amorphous indium zinc oxide with an atomic In:Zn ratio of 5:1, O atom (bonded to 3 In and 1 Zn at 2.05 to 2.23 Å) (the higher in coupling of 2 such), defect-free quenched configuration #7 | r2SCAN meta-GGA (remark: such values missed their lab check; a learned potential made the glass) | C_Q(¹⁷O) -1.78 MHz | EFG asymmetry parameter η 0.81
am-Ga2O3, O atom (bonded to 3 Ga; 2.74 Å from the defect) at an O vacancy (charge +2; the missing O was bonded to 3 Ga; nearest metals Ga at 2.1 Å, Ga at 2.2 Å, Ga at 3.0 Å, Ga at 3.1 Å and Ga at 3.3 Å) | HSE06 on r²SCAN geometries (remark: such values missed their lab check; a learned potential made the glass) | C_Q(¹⁷O) 4.46 MHz
amorphous oxide with a metal composition of In:Ga:Zn = 1:3:2, O atom (bonded to 2 Ga and 1 Zn; 3.87 Å from the defect) at an O vacancy with one H 2.6 Å away (charge -1; as H on metal; the missing O was bonded to 1 Ga and 3 Zn; the metals nearest to the vacant site are Ga at 1.5 Å, Zn at 1.7 Å, Zn at 1.8 Å, Zn at 3.0 Å and Ga at 3.3 Å) | LAK on r²SCAN geometries (remark: such values missed their lab check; a learned potential made the glass; metals trap two of the electrons, and in HSE06 such forms are almost never as stable as charge +1) | C_Q(¹⁷O) 3.57 MHz
amorphous In-Ga-Zn oxide (In:Ga:Zn = 2:3:1), O atom (bonded to 2 In, 1 Ga and 1 Zn; 3.21 Å from the defect) at interstitial H (charge -1; as H on metal; nearest metals In at 1.7 Å, In at 3.0 Å, Ga at 3.1 Å, Ga at 3.3 Å and Ga at 3.6 Å) | r2SCAN meta-GGA (remark: such values missed their lab check; a learned potential made the glass; usually not the lowest form at this charge) | C_Q(¹⁷O) -2.50 MHz | EFG asymmetry parameter η 0.17
amorphous gallium zinc oxide with an atomic Ga:Zn ratio of 5:1, O atom (bonded to 3 Ga at 1.85 to 1.99 Å), defect-free quenched configuration #5 | r2SCAN meta-GGA (remark: such values missed their lab check; a learned potential made the glass) | C_Q(¹⁷O) 6.33 MHz | EFG asymmetry parameter η 0.19
amorphous oxide with a metal composition of In:Ga:Zn = 2:1:3, O atom (bonded to 1 In and 3 Zn; to 1 In and 2 Zn without the defect; 2.95 Å from the defect) at interstitial H (charge -1; as H on metal; nearest metals Zn at 1.7 Å, Zn at 1.7 Å, Zn at 2.6 Å, Zn at 2.7 Å and Zn at 3.0 Å) | LAK on r²SCAN geometries (remark: such values missed their lab check; a learned potential made the glass; usually not the lowest form at this charge; includes a lasting rearrangement of the glass) | C_Q(¹⁷O) 2.04 MHz
amorphous oxide with a metal composition of In:Ga:Zn = 1:4:1, O atom (bonded to 1 In and 2 Ga at 1.97 to 2.07 Å), defect-free quenched configuration #5 | HSE06 on r²SCAN geometries (remark: such values missed their lab check; a learned potential made the glass) | C_Q(¹⁷O) 3.39 MHz
amorphous oxide with a metal composition of In:Ga:Zn = 2:1:2, O atom (bonded to 2 In and 1 Ga; 3.39 Å from the defect) at an O vacancy holding two H (charge +2; as one H on metal and a hydroxyl; the missing O was bonded to 1 In, 1 Ga and 1 Zn; nearest metals Ga at 1.7 Å, In at 2.3 Å, Zn at 2.4 Å, In at 3.3 Å and Zn at 3.4 Å) | LAK on r²SCAN geometries (remark: such values missed their lab check; a learned potential made the glass) | C_Q(¹⁷O) 4.27 MHz
amorphous indium gallium oxide with an atomic In:Ga ratio of 1:5, O atom (bonded to 4 Ga; to 3 Ga without the defect; 3.89 Å from the defect) at interstitial H (charge +1; as a hydroxyl; nearest metals Ga at 2.4 Å, Ga at 2.5 Å, Ga at 2.9 Å, In at 3.0 Å and Ga at 3.1 Å) | HSE06 on r²SCAN geometries (remark: such values missed their lab check; a learned potential made the glass; includes a lasting rearrangement of the glass) | C_Q(¹⁷O) 3.05 MHz
amorphous In-Zn oxide (In:Zn = 1:3), O atom (bonded to 1 In and 3 Zn; 3.70 Å from the defect) at an O vacancy holding two H (charge 0; as two H on metals; the missing O was bonded to 4 Zn; nearest metals Zn at 1.7 Å, Zn at 2.0 Å, Zn at 2.5 Å, Zn at 3.1 Å and Zn at 3.4 Å) | LAK on r²SCAN geometries (remark: such values missed their lab check; a learned potential made the glass; includes a lasting rearrangement of the glass) | C_Q(¹⁷O) 1.75 MHz
amorphous indium gallium oxide with an atomic In:Ga ratio of 1:1, O atom (bonded to 2 In and 1 Ga; 3.64 Å from the defect) at an O vacancy with one H 3.2 Å away (charge -1; as H on metal; the missing O was bonded to 3 In and 1 Ga; the metals nearest to the vacant site are Ga at 1.7 Å, In at 1.8 Å, In at 2.5 Å, Ga at 3.6 Å and Ga at 3.7 Å) | LAK on r²SCAN geometries (remark: such values missed their lab check; a learned potential made the glass; metals trap two of the electrons, and in HSE06 such forms are almost never as stable as charge +1) | C_Q(¹⁷O) 4.68 MHz
amorphous InGaZnO4 (cooled at 3 K/ps), O atom (of a hydroxyl; neighbours Ga at 1.94 Å (which has 5 O), In at 2.29 Å (6 O), In at 2.62 Å (6 O); H at 0.972 Å; 0.97 Å from the defect) at interstitial H (charge +1; as a hydroxyl; nearest metals Ga at 2.5 Å, In at 2.7 Å, Ga at 2.9 Å, In at 3.1 Å and Zn at 3.1 Å) | LAK on r²SCAN geometries (remark: such values missed their lab check; a learned potential made the glass; the sign means little, as η is near 1) | C_Q(¹⁷O) -6.84 MHz | EFG asymmetry parameter η 0.93